Computed values

According to LAK on r2SCAN geometries, an O atom (bonded to 1 In, 1 Ga and 1 Zn; 3.89 Å from the defect) at an O vacancy (charge 0; the missing O was bonded to 3 In and 1 Zn; nearest metals In at 1.8 Å, In at 2.0 Å, Zn at 2.1 Å, In at 2.6 Å and Ga at 3.3 Å) in a-InGaZnO (In:Ga:Zn = 2:1:1) (remark: such values missed their lab check; a learned potential made the glass) has a quadrupole coupling C_Q of ¹⁷O of 3.80 MHz.
According to r2SCAN-D4/SMD//B3LYP-D4, the aqueous cleavage of the Ti-O bond of Ti(OH)3-OTi(OH)3 (a cluster model of TiO2) by HF2⁻ with NH4⁺ (3 further explicit waters, etchant at 1 mol/L, its parts already together, a path on which the metal first binds the new group) (remark: this method missed its lab check; includes the metal's uptake of water; the metal may hold too few waters; forms with a further bridge, which can be much lower, were left out) has a Gibbs energy of the reactant complex relative to the separated reactants (25 °C) of 0.1 kJ/mol, a Gibbs energy of the first transition state relative to the separated reactants (Ti-F forms, 25 °C) of 8.7 kJ/mol, a Gibbs energy of the first intermediate relative to the separated reactants (with the bond whole and a new group other than water on the metal, 25 °C) of -28.8 kJ/mol, a Gibbs energy of the second transition state relative to the separated reactants (Ti-F forms, 25 °C) of -18.2 kJ/mol, a Gibbs energy of the second intermediate relative to the separated reactants (with the bond whole and a new group other than water on the metal, 25 °C) of -57.9 kJ/mol and a Gibbs energy of the third transition state relative to the separated reactants (Ti-O breaks, 25 °C) of -9.9 kJ/mol.
At the transition-state theory on r2SCAN+rVV10 level, the reaction [CH3O3S]* + Mo(CO)6 → [CH3O3S]Mo(CO)5* + CO at a full inhibitor layer of methanesulfonic acid (bound by MeSO3H + NH2* → CH3SO3* + NH3; 3.4 per nm²) on non-crystalline Si3N4 with 4.3 surface NH2 and 4.3 surface NH per square nanometer (in-plane cell area 1.16 nm², pressure of the gas 10 Pa) (remark: not checked against measurements; its edge-sharing tetrahedra may be unusually reactive; one patch of a glass that a learned potential made; the slab has a lower form; with estimated vibrations) shows a log10 of the net rate per site in s⁻¹, ignoring competing reactions (150 °C) of -9.0, a log10 of the net rate per site in s⁻¹, ignoring competing reactions (250 °C) of -7.2 and a log10 of the net rate per site in s⁻¹, ignoring competing reactions (350 °C) of -6.0.
According to HSE06 on r2SCAN geometries, an O atom (bonded to 2 Ga and 1 Zn; to 1 In, 2 Ga and 1 Zn without the defect; 3.84 Å from the defect) at an O vacancy (charge +2; the missing O was bonded to 2 In, 1 Ga and 1 Zn; nearest metals Zn at 2.0 Å, In at 2.3 Å, In at 2.4 Å, Ga at 2.5 Å and Ga at 2.7 Å) in a-InGaZnO (In:Ga:Zn = 4:2:3) (remark: such values missed their lab check; a learned potential made the glass; the sign means little, as η is near 1) has a quadrupole coupling C_Q of ¹⁷O of 3.46 MHz.
At the transition-state theory on rev-vdW-DF2//r2SCAN+rVV10 level, the reaction PH2* + H* → PH* + H2(g) (elimination from an adsorbed fragment; the group's H leaves with the other site's H, and its P atom bonds to that site) at the two atoms of one dimer (Si-PH2 and Si-H) on otherwise hydrogen-terminated Si(001) 2x1 surface (in-plane supercell area 2.36 nm²) (remark: not checked against measurements; a spin crossing wasn't calculated) shows a log10 of the rate constant of crossing the barrier in s⁻¹ (400 °C) of -2.4, a log10 of the rate constant of crossing the barrier in s⁻¹ (600 °C) of 1.5, a log10 of the rate constant of crossing the barrier in s⁻¹ (800 °C) of 3.9 and a log10 of the rate constant of crossing the barrier in s⁻¹ (1000 °C) of 5.6.
According to r2SCAN, an O atom (bonded to 2 Ga and 1 Zn; 2.80 Å from the defect) at interstitial H (charge -1; as H on metal; nearest metals Zn at 1.6 Å, In at 1.9 Å, In at 3.0 Å, Zn at 3.3 Å and Zn at 3.3 Å) in amorphous In-Ga-Zn oxide (In:Ga:Zn = 2:2:1) (remark: such values missed their lab check; a learned potential made the glass; usually not the lowest form at this charge; includes a lasting rearrangement of the glass) has a quadrupole coupling C_Q of ¹⁷O of -4.88 MHz and a field-gradient asymmetry η of 0.68.
According to r2SCAN+rVV10, layered Y-doped Pca2₁ HfO2, Y on 6.25% of cation sites filling adjacent cation planes ⊥ b in turn, with compensating vacancies on 1.56% of O sites (uniform switching with interconversion of polar and spacer layers, Hf30Y2O63 supercell, no external stress) (remark: another path to the same state is lower) has a volume per cation site (at the transition state) of 35.64 Å³ and a calculated band gap (at the transition state) of 3.94 eV.
At the r2SCAN level, a Ga atom (bonded to 4 O; 3.81 Å from the defect) at an O vacancy (charge 0; the missing O was bonded to 3 Ga; nearest metals Ga at 1.4 Å, Ga at 1.6 Å, Ga at 2.3 Å, Zn at 3.2 Å and Ga at 3.3 Å) in amorphous Ga-Zn oxide (Ga:Zn = 2:1) (remark: such values missed their lab check; a learned potential made the glass) shows a quadrupole coupling C_Q of ⁷¹Ga of -12.3 MHz and a field-gradient asymmetry η of 0.84.
At the ωB97M-V//ωB97X-D3(BJ) level, the gas-phase ion-pair formation e⁻ + TiCl3(StBu) → TiCl3⁻ + StBu⁺ (rearranged) + e⁻ (remark: not checked against measurements; far from the other functionals) shows a thermochemical threshold energy at 0 K of 6.62 eV.
According to ωB97M(2)//PBE0-D3(BJ), the gas-phase reaction BF(OH)2 → B(OH)2 + F (remark: not checked against measurements) has a bond dissociation enthalpy at 298 K of 698.9 kJ/mol.
At the LDA on r2SCAN geometries level, 1/3[01-1-1](01-12) slip in Al2O3 in R-3c, no. 167 (slip between atomic layers separated by 1.35 Å) (remark: not checked against measurements) shows a unstable stacking fault energy (relaxed only along the normal) of 4584 mJ/m².
At the r2SCAN-D4//ωB97X-D3(BJ) level, the gas-phase dissociative ionization e⁻ + SnMe2Br → SnMe2 + Br⁺ + 2 e⁻ (remark: not checked against measurements) shows a thermochemical threshold energy at 0 K of 14.49 eV.
At the transition-state theory on ωB97M-V//r2SCAN+rVV10 level, the reaction O-SiH2(NEt2)* + H2O + H2O → O-SiH2(OH)* + HNEt2 + H2O (co-reactant's ligand exchange; following O-H* + SiH2(NEt2)2 → O-SiH2(NEt2)* + HNEt2; the grafted Si is bonded to one O of the surface) on α-cristobalite SiO2(101) terminated by 4.9 non-geminal single silanol groups per nm² (in-plane supercell area 1.63 nm²) (remark: r2SCAN+rVV10 missed its lab check on barriers; a higher saddle may lie on the way) shows a log10 of the rate constant of crossing the barrier in s⁻¹ (from the adsorbed state, 100 °C) of -2.2, a log10 of the rate constant of crossing the barrier in s⁻¹ (from the adsorbed state, 200 °C) of 0.6, a log10 of the rate constant of crossing the barrier in s⁻¹ (from the adsorbed state, 300 °C) of 2.3 and a log10 of the rate constant of crossing the barrier in s⁻¹ (from the adsorbed state, 400 °C) of 3.6.
At the RPBE ΔSCF on r2SCAN+rVV10 geometries level, a Si atom (in Cl5Si2; bonded to 2 Cl and Si, and to Ni of the surface) of reacted Si2Cl6 (split into Cl5Si2 (on Ni) and Cl (on Al and Ni)) on clean NiAl(110) surface (surface concentration Γ = 1.08 nm⁻²) (remark: its lab check passed, but had no case like this; other products may be lower) shows a core-level Si 2p3/2 binding energy (from the Fermi level, calibrated to one measured line) of 100.96 eV.
According to transition-state theory on optB88-vdW//r2SCAN+rVV10 (no better than guessing on published processes), the initial uptake of Mo(C6H6)2 after the inhibitor acetic acid (100 Pa; a full layer wherever it stays) on pristine Mo(110) compared with an amorphous Si3N4 surface carrying 4.3 NH2 and 4.3 NH groups per nm² (precursor partial pressure 10 Pa) (remark: r2SCAN+rVV10 missed its lab check on sticking probabilities; first steps on ideal surfaces, not a film's selectivity; one patch of a glass that a learned potential made; the limits are for a further step that takes 1 s or no time; the slab has a lower form; this approach missed its lab check on selectivity; uptake on Si3N4 is rough) has a lower limit of log10 of the uptake rate on Mo(110) over that on Si3N4 (150 °C) of -12.9 and a upper limit of log10 of the uptake rate on Mo(110) over that on Si3N4 (150 °C) of 13.8.
At the r2SCAN level, a Ga atom (neighbours O at 1.85, 1.90, 1.93, 1.94 and 2.02 Å; nearest metal In at 3.02 Å; 2.66 Å from the defect) at interstitial H (charge 0; as H on metal; nearest metals In at 2.1 Å, Ga at 2.7 Å, In at 2.8 Å, In at 3.2 Å and Ga at 3.2 Å) in amorphous oxide of In and Ga in the atomic ratio 2:1 (remark: a learned potential made the glass; the structure isn't a minimum in HSE06; this method's Ga and In couplings were 30 to 70% too small in two measured radicals; the isotropic part lacks core polarization; this form is never the stable one in HSE06) shows an isotropic ⁶⁹Ga hyperfine coupling of -37.8 MHz, a principal ⁶⁹Ga hyperfine value (smallest in size) of -36.5 MHz, a principal ⁶⁹Ga hyperfine value (middle in size) of -37.7 MHz and a principal ⁶⁹Ga hyperfine value (largest in size) of -39.1 MHz.
According to CCSD(T)//PBE0-D3(BJ), the gas-phase reaction TaF4(NMe2) → TaHF4 + MeN=CH2 (remark: not checked against measurements) has a reaction enthalpy at 298 K of 218.8 kJ/mol.
According to transition-state theory on rev-vdW-DF2//r2SCAN+rVV10, the reaction Hf(NMe2)4 → HfC8H24N4(H)* (in which the surface's O-H bond parts, with what it took from the surface in brackets; Hf(NMe2)4 = tetrakis(dimethylamido)hafnium) at a full inhibitor layer of benzenethiol (bound by PhSH + OH* → C6H5S* + H2O; 4.2 per nm²) on OH-terminated amorphous HfO2 (6.7 OH nm⁻²) (in-plane cell area 1.19 nm², pressure of the gas 10 Pa) (remark: not checked against measurements; a product has no bond to the surface, and might desorb; an unconfirmed saddle; one patch of a glass that a learned potential made; other bonds change too; with estimated vibrations) has a log10 of the reverse rate constant in s⁻¹ (250 °C) of -1.9.
According to PBEsol, polar orthorhombic (Pca21) Hf0.25Zr0.75O2 with uncompensated vacancies on 3.12% of the O sites (stress-free, one quasi-random Zr24Hf8O62 cell, uniform polarization reversal with oxygen crossing the cation planes, through Pbcm) (remark: the same calculation in r2SCAN+rVV10 missed its lab check; real films switch at far lower fields) has an intrinsic coercive field from the path's steepest slope (forward) of 13.8 MV/cm and an intrinsic coercive field from the path's steepest slope (backward) of 13.5 MV/cm.
According to LAK on r2SCAN geometries, an O atom (bonded to 4 In; 3.21 Å from the defect) at an O vacancy holding one H (charge +1; as H on metal; the missing O was bonded to 1 In and 2 Zn; nearest metals Zn at 2.0 Å, In at 2.1 Å, Zn at 2.3 Å, Ga at 2.8 Å and Ga at 3.0 Å) in am-InGaZnO4 (remark: such values missed their lab check; a learned potential made the glass) has a quadrupole coupling C_Q of ¹⁷O of 3.77 MHz.
At the r2SCAN level, migration of the B interstitial in zincblende Si0.5Ge0.5 (an ordered alloy, path: the lowest for long-range travel, charge +1) (remark: a rival form or path lies close; not checked against measurements) shows a migration volume (positive if pressure raises the barrier) of -4.8 Å³, a slope of the migration barrier with tensile biaxial strain in the (001) plane (minimum over orientations) of -4 meV/%, a slope of the migration barrier with tensile biaxial strain in the (001) plane (maximum over orientations) of 106 meV/%, a slope of the migration barrier with tensile strain under uniaxial stress along [110] (minimum over orientations) of -73 meV/% and a slope of the migration barrier with tensile strain under uniaxial stress along [110] (maximum over orientations) of 82 meV/%.
According to harmonic transition-state theory on RPBE//rev-vdW-DF2, the reaction Ru(C2H5)Cp(CO)2* → Ru(CH3CH)Cp(CO)2* + H* on Ru(0001) precovered with 1.9 (Cp) per nm² (1.59 nm² cell) (remark: may be too fast, as any rise to the separated fragments isn't counted; the reactant is unbound in this method, so this means little) has a log10 of the forward rate constant in s⁻¹ (200 °C) of 7.3, a log10 of the forward rate constant in s⁻¹ (300 °C) of 8.4 and a log10 of the forward rate constant in s⁻¹ (400 °C) of 9.1.
According to r2SCAN-D4//ωB97X-D3(BJ), gaseous LuMe2 (name: dimethyllutetium) (remark: not checked against measurements) has a vertical ionization energy of 6.09 eV, an adiabatic ionization energy of 5.96 eV, a vertical electron affinity of 0.76 eV, an adiabatic electron affinity of 0.80 eV and an anion vertical detachment energy of 0.81 eV.
At the RPBE on PBEsol geometries level, the {10-10}⟨11-20⟩ edge dislocation in Zr in P6_3/mmc, no. 194 (1/3⟨11-20⟩(1-100) slip system, dislocation line along [0001], dipole supercell with cores 25 Å apart) (remark: not checked against measurements) shows a line energy (core and elastic parts) of 0.704 eV/Å.